[vdW-DF-cx] Zr3Sc (Pm-3m), sheared by +2.25% between the [110] and [001] axes (remark: doubtful: it includes the strain energy of another functional's geometry): strain energy = 1.599 meV atom⁻¹
[PBE+D3(BJ)] 3R-MoS2 (R3m), -3% biaxial strain in the (0001) plane, other dimensions held: lowest zone-center optical phonon frequency (negative if imaginary) = 294.2 cm^-1, mean electronic dielectric constant ε_∞ = 13.13 [experiment: unstrained MoS2 (2H, P63/mmc): electronic permittivity = 6.25 (single crystal, along c, 298 K, infrared reflectance)]
[r2SCAN] AgHgAsS3 (Cc), -4.5% biaxial strain in (001), no Poisson relaxation: orientationally averaged effective hole mass (harmonic average) = 0.809 m_e, strain energy = 32.43 meV atom⁻¹, average in-plane stress (σ_xx + σ_yy)/2 (tensile > 0) = -5.545 GPa
[PBEsol] 3C-SiC (F-43m): theoretical direct band gap = 4.454 eV [experiment: smallest direct gap = 6.0 eV (3C, 298 K)]
[PBE+U] Rb6Ni2O5 (P42/mnm): unit-cell edge length a = 6.896 Å, lattice parameter c = 12.40 Å
[LDA] Zr2FeSe2S2 (Cm), -1% biaxial strain in the (001) plane: magnetic moment = 0.29 μB/atom
[r2SCAN] RbMg2AsSe (I-4m2), lattice parameters set to RbCd2AsSe values (remark: doubtful): orientationally averaged effective hole mass (harmonic average) = 1.115 m_e
[WC] Cr2HfTiN4 (P2/m): magnetic moment = 0.51 μB/atom
[PBE0] Cu3VSeS3 (R3m), biaxially strained by +1.5% in the (0001) plane: theoretical direct band gap = 3.147 eV
[Stillinger-Weber (force field)] CdS (P63mc), -1.5% uniaxial strain along [0001]: strain energy = 1.964 meV atom⁻¹, stress along the uniaxial loading direction (positive for tension) = -1.687 GPa
[PBE] NbCrSi (P-62m): formation energy from the elements = -0.51 eV per atom
[PBE] NiCu5 (P4/mmm): atomic volume = 11.8 A^3/atom
[SevenNet-0 (machine-learned potential)] NbAsP (Cm), ε_[010] = -1.5%, uniaxial: atomic volume = 17.5 A^3/atom
[PBEsol] Li4BaSe2I2 (P4/mmm): orientationally averaged effective hole mass (harmonic average) = 0.715 m_e, Hill-averaged shear modulus G_H = 9.59 GPa, Young's modulus (Voigt–Reuss–Hill average) = 25.31 GPa, elastic constant C11 = 45.01 GPa, elastic constant C12 = 22.10 GPa
[r2SCAN] YC2 (P6/mmm): DOS near E_F (about ±0.2 eV) = 0.420 states/eV per atom
[MACE-MPA-0 (machine-learned potential)] LaGdO3 (P3m1): atomic volume = 15.5 A^3/atom